Simulation summary

At the r2SCAN+rVV10 level, hexagonal Si$_{3}$N$_{4}$ (10$\bar{1}$0) covered by TaC (100) (remark: this method failed a lab check: work of separation) shows a work of separation of 1.85 J m⁻².

At the r2SCAN+rVV10 level, As$_{2}$Te$_{3}$ (100) covered by Mg$_{3}$NF$_{3}$ (100) shows a work of separation of 0.25 J m⁻², a shortest interatomic distance across the interface of 3.05 Å and an interfacial dipole energy of -0.11 eV.

According to r2SCAN+rVV10, Cmcm Zr3AlN(021) on Pm-3n Nb3Sn(100) has a work of separation of 3.57 J m⁻², a shortest interatomic distance across the interface of 2.58 Å and a ΔΦ (Zr$_{3}$AlN relative to Nb$_{3}$Sn) of 0.41 eV.

According to DFT-r2SCAN, I in Ti at 500 K has a grain boundary segregation free energy of -0.471 eV, a GB segregation energy at the energetically preferred site of -0.555 eV and an excess volume per solute atom of 3.885 Å3.